According to RPBE//r2SCAN+rVV10, the reaction Sr(CF3COO)2* → Sr vacancy + Sr(CF3COO)2(g) at a top Sr atom (originally bonded to 7 F) on SrF₂(111) (1.29 nm² supercell) (remark: not checked against measurements) has a desorption energy of the etch product of 3.46 eV.
According to r2SCAN+rVV10, Si₂Cl₆ on fluorinated β-phase Ga₂O₃(010) with terminal and bridging F densities of 2.9 and 8.7 nm⁻² (non-dissociative adsorption, θ = 0.73 nm⁻²) (remark: not checked against measurements; the surface is metastable, as it has a lower form) has an adsorption energy (negative if bound) of -1.03 eV.
At the r2SCAN level, B-substituted R3m InGaZnO₄ (Zn-site fraction 6.25%, dopant density 7.7×10²⁰ cm⁻³) (crystalline, Ga and Zn in distinct layers, ordered neutral dopants, lattice constants fixed at pristine r2SCAN values, dopant site symmetry m, SOC neglected) (remark: the same calculation in HSE06 missed its lab check; another form is close in energy, and other methods may prefer it) shows a Fermi level above the valence band edge of 2.723 eV, a rise of the absorption edge of 0.983 eV, an optical effective mass of the electrons of 0.395 m_e and a unscreened plasma energy of 1.64 eV.
According to LAK on r2SCAN geometries, F-43m BP with [S_P] = 2.7×10²¹ cm⁻³ (6.25% of P sites) (without spin-orbit coupling, periodic arrangement of neutral dopant atoms, undoped bulk r2SCAN cell dimensions) (remark: not checked against measurements) has a band velocity relative to the undoped band's (corrected for the array's band folding, at the Fermi surface) of 0.97, a spectral weight kept by the unfolded band (at the Fermi surface) of 92 %, a share of the band on S (at the Fermi surface) of 7.5 % and a share of the band on the replaced atom before doping (at the Fermi surface) of 4.0 %.
At the HSE06 ΔSCF on r2SCAN+rVV10 geometries level, an O atom (in C3H9O5Si; bonded to O and C) of the adsorbed product of the step O-SiMe(OMe)2* + O3 → O-Si(OMe)2(OOOMe)* (earlier: SiMe(OMe)3 binds at O-H and loses OMe as MeOH) on α-cristobalite SiO₂(101) surface with 4.9 single silanol groups per nm² (0.61 nm⁻² coverage) (remark: not checked against measurements; the product may have lower forms; less sure, as electrons probably drifted into a level that the hole pulls down) shows a core-level O 1s binding-energy shift (relative to O bonded to O in gaseous O3) of -1.67 eV.
At the optB88-vdW//rev-vdW-DF2 level, the surface reaction Ir(MeNC(Me)NMe)(CO)₂(a) → Ir(CH₃NC(CH₃)NCH₂)(CO)₂(a) + H(a) on Ir(111) with a preadsorbed Si density of 7.4 nm⁻² (1.61 nm² cell, Me-amd: N,N'-dimethylacetamidinate) (remark: the same calculation in rev-vdW-DF2 missed its lab check on clean surfaces' barriers; the surface itself rearranges; it binds differently on the clean surface) shows an energy of the transition state less that on the clean surface, both relative to the gas of 0.91 eV.
At the r2SCAN+rVV10 level, the band of the antisymmetric Co-C stretch of CH bonded to two C and Co (one mode per cell) at the reacting site after the step CoCp(CO)2 → Co(C5H5)(CO)* + CO* on bare Mo(110) surface (1.1 nm² surface cell) (remark: the product may have lower forms) shows a mean length of the stretching bonds of 2.078 Å, a Cartesian force constant between the bond's two atoms (along the bond) of 5.0 eV/Å² and a share of the named motion in the band of 65 %.
At the HSE06 level, an iron atom occupying a lead lattice site (Fe_Pb) in rock-salt lead selenide (each chemical potential set to the energy per atom of the pure element) (remark: a hybrid suits this metal reservoir poorly; not checked against measurements) shows a formation energy with Fermi level in mid gap of 0.44 eV, a most stable charge with Fermi level in mid gap of 0.00 e and a formation energy with Fermi level at valence band top (charge 0) of 0.44 eV.
According to HSE06, P on Si's site next to interstitial F in 4H-SiC [P63mc] (4H polytype, charge +1, spin 1/2, on the quasi-cubic site of Si, about C1 symmetry, nucleus: C with 1 P at 1.77 Å, 2 Si at 1.83 to 1.90 Å and 1 F at 2.02 Å, with the most spin) (remark: this charge is never the stable one) has an isotropic ¹³C hyperfine coupling a of 84.6 MHz, an axial ¹³C hyperfine coupling b (A∥ = a + 2b) of 66.7 MHz, a net spin on the atom (in its Voronoi cell) of 0.680 electrons, a net s spin on the atom (in its PAW sphere) of 0.025 electrons and a net p spin on the atom (in its PAW sphere) of 0.371 electrons.
According to HSE06+D3(BJ)//r2SCAN+rVV10, a single Ir adatom on the uncovered wurtzite ZnO(101̄0) surface (remark: the same calculation in r2SCAN+rVV10 missed its lab check on metal adatoms; the adatom is metastable, as it's lower once it enters or rearranges the surface) has an adsorption energy from the free atom (negative if bound) of -2.626 eV.
According to PBEsol, the band of the Hf-O stretch of OH bonded to two Hf (one mode per cell) at the reacting site before the step O-MoF5* + H2O → O-MoF4(OH)* + HF (earlier: MoF6 binds at O-H and loses F as HF) on HfO₂(1̄11) (monoclinic, hydroxylated, terminal OH 2.3/nm², bridging OH 2.3/nm²) (1.3 nm² surface cell) (remark: not checked against measurements; other bonds also changed, which the equation doesn't show; less sure, as it couples to atoms that were held; rough, from few k-points) has an infrared intensity (per cell, summed over both in-plane directions) of 31 km/mol.
According to rev-vdW-DF2, an ordered monolayer of the carboxylic acid C7H6O2 (R-COOH → RCOO* + ½ H2, R = phenyl) on bare Pt(111) (3.75 molecules per nm², 1 per cell) (remark: not checked against measurements) has a reaction energy per molecule (from the uncoated surface and the gas, negative if favourable) of -0.51 eV, a reaction energy per area (from the uncoated surface and the gas, negative if favourable) of -1.9 eV/nm² and a work function of the uncoated surface of 5.98 eV.
According to ωB97M-V/SMD//B3LYP-D4, the Si–Ge bond oxidation reaction between Si(OH)₃-GeH₃ (cluster representation of SiGe) and the aqueous H₂O₂/NH₃ system (microsolvated by 3 additional waters, 1 M etchant with its components preassociated, oxidation via a stepwise route) (remark: this method missed its lab check) has a Gibbs energy of the reactant complex relative to the separated reactants (25 °C) of 19.6 kJ/mol, a Gibbs energy of the first transition state relative to the separated reactants (Si-O forms, 25 °C) of 48.8 kJ/mol, a Gibbs energy of the intermediate relative to the separated reactants (adduct, 25 °C) of 35.3 kJ/mol, a Gibbs energy of the second transition state relative to the separated reactants (Ge-O forms, Si-Ge breaks, O-O breaks and H transfer, 25 °C) of 55.5 kJ/mol and a Gibbs energy of the product complex relative to the separated reactants (25 °C) of -445.4 kJ/mol.
At the HSE06 on r2SCAN geometries level, an O atom (bonded to 1 Ga and 3 Zn; 3.04 Å from the defect) at interstitial H (charge +1; as a hydroxyl; nearest metals Ga at 2.5 Å, Zn at 2.6 Å, Ga at 2.7 Å, In at 2.7 Å and In at 2.8 Å) in amorphous In-Ga-Zn-O (In:Ga:Zn = 1:1:2) (remark: such values missed their lab check; a learned potential made the glass; includes a lasting rearrangement of the glass; the sign means little, as η is near 1) shows a quadrupole coupling C_Q of ¹⁷O of 3.45 MHz.
At the r2SCAN level, selenium at a substitutional site (Se_C) in diamond (carbon) (spin-polarized, total moment 1 μB at charge state -1 and 0 μB at charge state -2, not the lowest-energy structure but a metastable one at charge state -1) (remark: this method missed its lab check) shows a transition level above valence band (-1/-2) of 4.34 eV and a transition level below conduction band (-1/-2) of 0.02 eV.
According to HSE06, Ge on Si's site next to Hf on Si's site in beta-Si3N4 [P63/m] (charge -1, spin 1/2, about C1 symmetry, nucleus: Si with 4 N at 1.68 to 1.78 Å, 2.89 Å from the atom with the most spin, the higher in isotropic coupling's size of 2 such) (remark: this charge is never the stable one; the isotropic part lacks core polarization) has a principal ²⁹Si hyperfine value (smallest in size) of 8.38 MHz, a principal ²⁹Si hyperfine value (middle in size) of 8.69 MHz and a principal ²⁹Si hyperfine value (largest in size) of -11.7 MHz.
At the HSE06 on r2SCAN+rVV10 geometries level, rocksalt-structured AlN with 8.33% of its cation sites taken by In and 8.33% by La (fully relaxed, single Al₄₀In₄La₄N₄₈ SQS) (remark: this method missed its lab check) shows a calculated band gap (counting any defect levels) of 3.6 eV.
According to r2SCAN+rVV10 on rescaled r2SCAN geometries, interstitial S in PtAl2 [Fm-3m] (S takes a site of Pt and pushes that atom out, under 1 bar of S2, if no compound forms) (remark: not checked against measurements; the lowest interstitial has a host atom off its site, which may take a high barrier to reach; in the undisturbed crystal it would dissolve less, bind to vacancies much more strongly and perhaps move faster; beyond the dilute limit, so only a formal value) has a log10 of the solubility in S atoms per host atom (100 °C) of 9.3, a log10 of the solubility in S atoms per host atom (400 °C) of 3.4 and a log10 of the solubility in S atoms per host atom (800 °C) of 0.7.
At the HSE06 level, Ge on Zr's site next to N on O's site in monoclinic ZrO2 [P21/c] (charge 0, spin 1/2, on the O site with 3 Zr at a mean 2.09 Å, about C1 symmetry, nucleus: O with 3 Zr at 2.03 to 2.17 Å, 3.01 Å from the atom with the most spin) (remark: this charge is never the stable one) shows an isotropic ¹⁷O hyperfine coupling a of -4.34 MHz, an axial ¹⁷O hyperfine coupling b (A∥ = a + 2b) of -3.05 MHz, a quadrupole coupling eQVzz/h of ¹⁷O of -0.68 MHz, a field-gradient asymmetry η of 0.60, a net spin on the atom (in its Voronoi cell) of 0.018 electrons and a net s spin on the atom (in its PAW sphere) of 0.001 electrons.
According to r2SCAN, F-43m BP with [Sn_B] = 1.3×10²¹ cm⁻³ (3.12% of B sites) (without spin-orbit coupling, periodic arrangement of neutral dopant atoms, undoped bulk r2SCAN cell dimensions) (remark: not checked against measurements) has a shift of the valence band edge on doping (aligned at the host's cores) of 0.027 eV, a spectral weight kept by the valence band edge of 94 %, a share of the valence band edge on Sn of 3.5 %, a shift of the conduction band edge on doping (aligned at the host's cores) of -0.117 eV, a spectral weight kept by the conduction band edge of 95 % and a share of the conduction band edge on Sn of 4.8 %.
According to r2SCAN on HSE06 geometries, tungsten at a substitutional site (W_Si) in silicon-I (charge -1, spin 1/2, about D2d symmetry, nucleus: Si with 4 Si at 2.35 to 2.36 Å, 3.88 Å from the atom with the most spin, mean of 8 alike) (remark: the isotropic part lacks core polarization) has an isotropic ²⁹Si hyperfine coupling a of -0.95 MHz and an axial ²⁹Si hyperfine coupling b (A∥ = a + 2b) of -1.21 MHz.
According to r2SCAN+rVV10//rev-vdW-DF2, SiH₃SiH₂SiH₂ on the Si-terminated (110) surface of Mo₃Si precovered with 8.9 Cl/nm² (supercell area of 1.35 nm²) (remark: the same calculation in rev-vdW-DF2 missed its lab check on clean surfaces; the surface itself rearranges; the layer rearranges into a higher form than its reference, and a lower one may exist; an adsorbed state may be short-lived) has a formation energy (against SiH4(g) and H2(g)) of 0.37 eV.
According to r2SCAN, Ru migration by the interstitial mechanism in Ta2C [P-3m1] (remark: not checked against measurements) has a migration barrier (within the (001) plane) of 2.92 eV and a upper bound on the migration barrier (in all three dimensions) of 3.83 eV.
At the r2SCAN level, C on Al's site next to C on O's site in alpha-Al2O3 [R-3c] (charge 0, C1 symmetry, local vibrational mode: the 2nd highest of 3) shows a share of the mode's kinetic energy (on the other of the defect's two C) of 0.66, a share of the mode's kinetic energy (on an O 1.37 Å from the defect's C) of 0.17, a share of the mode's kinetic energy (on an O 1.38 Å from the defect's C) of 0.08 and an angle of the motion from the c axis (for the other of the defect's two C) of 89 degrees.
At the r2SCAN+rVV10 level, polar orthorhombic (Pca21) Hf0.5Zr0.5O2 with Sn on 6.25% of the cation sites ((001) film at +2% biaxial strain, one quasi-random Hf15Zr15Sn2O64 cell, uniform polarization reversal with oxygen crossing the cation planes, through Pbcm) (remark: not checked against measurements) shows a switching barrier of 159.5 meV per formula unit, an energy of the reversed state relative to the start, with the dopants left in place of 0.9 meV per formula unit and a spontaneous polarization (half the charge switched along c) of 74.1 μC/cm².
According to r2SCAN with HSE06 band edges, Ge on In's site in InAl3P4 [P-43m] (an ordered alloy, with the pure elements as reservoirs) (remark: not checked against measurements) has a formation energy with Fermi level in mid gap of 0.67 eV and a most stable charge with Fermi level in mid gap of 1 e.
According to HSE06 on r2SCAN geometries, an O atom (bonded to 4 In; 2.77 Å from the defect) at an O vacancy holding one H (charge +1; as H on metal; the missing O was bonded to 3 In and 1 Zn; nearest metals In at 2.2 Å, In at 2.3 Å, Zn at 2.5 Å, In at 2.6 Å and Ga at 3.3 Å) in amorphous In-Ga-Zn-O (In:Ga:Zn = 4:1:1) (remark: such values missed their lab check; a learned potential made the glass) has a quadrupole coupling C_Q of ¹⁷O of 2.86 MHz.
According to LC-ωPBE + transition-state theory with a kT/h prefactor, a germanium dangling bond with two Si back-bonds and one Ge back-bond near the SiO₂/Si₀.₇₅Ge₀.₂₅(001) interface, Si₀.₇₅Ge₀.₂₅ relaxed (1.4 Å into the Si0.75Ge0.25 from interface 1, total charge 0, reaction: Ge• + HF → Ge-F + H) (remark: one path at one site in one model; the released atom ends up bonded, not free; not checked against measurements) has a log10 of the zero-point-corrected forward rate per second (at 125 °C) of -9.2, a log10 of the zero-point-corrected forward rate per second (at 400 °C) of 0.0, a log10 of the zero-point-corrected reverse rate per second (at 125 °C) of -3.0 and a log10 of the zero-point-corrected reverse rate per second (at 400 °C) of 3.8.
At the level of a mean-field microkinetic model on optB88-vdW//rev-vdW-DF2 (worse than guessing on published processes), thermal ALD of Mo5Si3 on Si-terminated Mo5Si3(110) from MoI4, then SiHCl3, then H2 (doses: 10 Pa for 2 s then 100 Pa for 10 s then 100 Pa for 10 s, with 5 s purges) (remark: this model missed its lab check; growth from the precursor alone may be false; some by-products' volatility is assumed; unlimited, CVD-like growth from an endless supply of gas, off the film's composition) shows a net Mo growth per cycle (400 °C) of 0.23 atoms/nm² and a net Si growth per cycle (400 °C) of 0.077 atoms/nm².
At the harmonic transition-state theory on rev-vdW-DF2 level, SiH₃Cl(ads) → SiH₃(ads) + Cl(ads) on C54 TiSi₂(111) (Si termination, CH₃ precoverage 10.3 nm⁻²) (supercell area of 1.36 nm²) (remark: this method missed its lab check on clean surfaces' barriers; the layer has a lower arrangement that the search missed; the surface itself rearranges; counts from the reactant's rearranged layer; the top may be too high, as its layer is in a higher form than the reactant's; may include a further rebuilding of the surface; the barrier may be too low, as DFT didn't follow the whole path) shows a log10 of the reaction probability per collision from the gas (300 °C, if the layer doesn't block it) of -23.8.
At the ωB97M-V/C-PCM//B3LYP-D4 level, aqueous Sc-N scission with HF as the etching species (ScCl₂(H₂O)-NHSc(OH)₂(H₂O) cluster for ScN) (3 extra explicit H2O, [etchant] = 1 M, incoming ligand coordinates to the metal first) (remark: this method missed its lab check; includes the metal's uptake of water; the metal may hold too few waters; forms with a further bridge, which can be much lower, were left out) shows a Gibbs energy of the reactant complex relative to the separated reactants (25 °C) of -123.4 kJ/mol, a Gibbs energy of the first transition state relative to the separated reactants (Sc-F forms, 25 °C) of -104.8 kJ/mol, a Gibbs energy of the intermediate relative to the separated reactants (with the bond whole and a new group other than water on the metal, 25 °C) of -180.5 kJ/mol, a Gibbs energy of the second transition state relative to the separated reactants (Sc-N breaks and 2 H transfers, 25 °C) of -103.8 kJ/mol and a Gibbs energy of the product complex relative to the separated reactants (25 °C) of -230.0 kJ/mol.
According to rev-vdW-DF2, an ordered monolayer of the phosphonic acid C11H23O3P (R-PO(OH)2 → RPO3H* + ½ H2, R = undec-10-enyl) on pristine Al(111) (4.84 molecules/nm², 1 per cell) (remark: not checked against measurements; a thicker slab binds a little more weakly) has a reaction energy per molecule (from the uncoated surface and the gas, negative if favourable) of -3.25 eV and a reaction energy per area (from the uncoated surface and the gas, negative if favourable) of -15.7 eV/nm².